First-principles data

Q: What does r2SCAN give for Y₃In₂Al (Cmmm)?
A: The hyperbolic bandwidth is 0.00 eV and the mean interband ε″ (800–2500 nm) is 28.

Task: estimate the r2SCAN+rVV10 result for Au₂InBi₂ (P6₃/mmc).
Answer: hyperbolic bandwidth 0.00 eV and mean interband ε″ (800–2500 nm) 48

Q: What does r2SCAN give for ScPd₂Zn₃ (P6/mmm)?
A: The hyperbolic bandwidth is 0.00 eV and the mean interband ε″ (800–2500 nm) is 25.

Task: estimate the r2SCAN result for Ba₃Cu₂Au₄ (C2/m).
Answer: hyperbolic bandwidth 0.00 eV and mean interband ε″ (800–2500 nm) 17

Task: estimate the r2SCAN result for BaFe₃Ge₂ (P6₃/mmc).
Answer: hyperbolic bandwidth 0.00 eV and mean interband ε″ (800–2500 nm) 31

Q: What does r2SCAN give for MgSn₃ (P6₃/mmc)?
A: The hyperbolic bandwidth is 0.00 eV and the mean interband ε″ (800–2500 nm) is 89.

Q: What does r2SCAN+rVV10 give for Ba₅YS₆ (C2/m)?
A: The hyperbolic bandwidth is 0.00 eV and the mean interband ε″ (800–2500 nm) is 0.83.

Q: What does r2SCAN give for LaNiPd2Ga4 (R-3m)?
A: The hyperbolic bandwidth is 0.00 eV and the mean interband ε″ (800–2500 nm) is 32.

Task: estimate the r2SCAN result for TiRhSn (P6₃/mmc).
Answer: hyperbolic bandwidth 0.00 eV and mean interband ε″ (800–2500 nm) 28

Q: What does r2SCAN+rVV10 give for La6BiAs2S3 (C2/m)?
A: The hyperbolic bandwidth is 0.00 eV and the mean interband ε″ (800–2500 nm) is 4.5.

Q: What does r2SCAN+rVV10 give for La4ZrN4 (R-3m)?
A: The hyperbolic bandwidth is 0.00 eV and the mean interband ε″ (800–2500 nm) is 23.

Q: What does r2SCAN give for CaPd₂As₂ (I4/mmm)?
A: The hyperbolic bandwidth is 0.16 eV and the mean interband ε″ (800–2500 nm) is 16.

Q: What does r2SCAN give for BaAu₂In (Pnma)?
A: The hyperbolic bandwidth is 0.00 eV and the mean interband ε″ (800–2500 nm) is 41.

Q: What does r2SCAN give for Sr₂Au₄In₃ (Cmce)?
A: The hyperbolic bandwidth is 0.00 eV and the mean interband ε″ (800–2500 nm) is 62.

Task: estimate the r2SCAN result for BaRh₆Ge₄ (P6̄m2).
Answer: hyperbolic bandwidth 0.00 eV and mean interband ε″ (800–2500 nm) 35

Q: What does r2SCAN+rVV10 give for La₆As₃P₂Te (C2/m)?
A: The hyperbolic bandwidth is 0.00 eV and the mean interband ε″ (800–2500 nm) is 1.0.

Task: estimate the r2SCAN result for Sc3Au2Zn2 (Cmmm).
Answer: hyperbolic bandwidth 0.00 eV and mean interband ε″ (800–2500 nm) 36

Task: estimate the r2SCAN result for Sc4FeAg3 (P4/mmm).
Answer: hyperbolic bandwidth 0.00 eV and mean interband ε″ (800–2500 nm) 21

Q: What does r2SCAN+rVV10 give for Sr3TlBi2 (Immm)?
A: The hyperbolic bandwidth is 0.53 eV and the mean interband ε″ (800–2500 nm) is 5.1.

Task: estimate the r2SCAN result for NiPtIn₄ (P4/mmm).
Answer: hyperbolic bandwidth 0.00 eV and mean interband ε″ (800–2500 nm) 21

Task: estimate the r2SCAN result for La₂CuN₂ (I4/mmm).
Answer: hyperbolic bandwidth 0.00 eV and mean interband ε″ (800–2500 nm) 6.7

Q: What does r2SCAN give for Y₈As₃Se₅ (R3̄m)?
A: The hyperbolic bandwidth is 0.00 eV and the mean interband ε″ (800–2500 nm) is 6.8.

Q: What does r2SCAN give for Ca₂Mg₃ (P4/mmm)?
A: The hyperbolic bandwidth is 0.00 eV and the mean interband ε″ (800–2500 nm) is 23.

Q: What does r2SCAN give for Sc5TiPd6 (Immm)?
A: The hyperbolic bandwidth is 0.00 eV and the mean interband ε″ (800–2500 nm) is 19.